DFT-PBEsol predicts that YCoF5 (C2/c) has a maximum local spin moment of 2.607 μ_B.

r²SCAN+rVV10+SOC predicts that tetragonal ordered Ba₀.₇₅Sr₀.₂₅Mg (P4/mmm, No. 123) has a density of states within about 0.4 eV of the Fermi energy of 0.928 states/eV per atom.

r²SCAN0 predicts that the neutral Va_O defect (site 1 of 4) in triclinic CrVP₂O₈F₂ (P1̄, No. 2) (28-atom cell) has a calculated occupied-unoccupied gap of 3.615 eV, a M_tot per cell of 8 μ_B and a maximum local spin moment of 2.564 μ_B.

r²SCANh predicts that a neutral Ni-on-Ti antisite in BaTiNiAs2 (I-4m2) (25-atom cell) (remark: doubtful: the moment doesn't fit the electron count, so bands are partly filled on this k-mesh) has a calculated occupied-unoccupied gap of 0.000 eV, a M_tot per cell of 3.75 μ_B and a maximum local spin moment of 0.763 μ_B.

DFT-r2SCAN gives monoclinic ScCr₂Te₄ (C2/m, No. 12) a density of states within about 0.2 eV of the Fermi energy of 0.381 states/eV per atom, a spin polarization P close to the Fermi level of 87.18 % and a maximum local spin moment of 3.219 μ_B.

rVV10 predicts that a neutral N interstitial in VNCl4 (P-1) (36-atom cell, from the pure elements) has an E_form of 0.8 eV.

DFT-r2SCAN predicts that trigonal Ta₂NbSiC₄(112̄0) surface (P3m1, No. 156) (6.6 Å film) has a vacuum work function of 4.1 eV.

HISS gives orthorhombic ordered InP₀.₂₅As₀.₇₅(100) surface (Pmn2₁, No. 31) (8.5 Å film) a calculated smallest direct gap of 1.846 eV.